Si2SnGe (P2_1/m, monoclinic)
functional: PET-MAD-S 1.6 (machine-learned potential)
energy of mixing from SiSn and SiGe in the R-3m structure: 23.27 meV/atom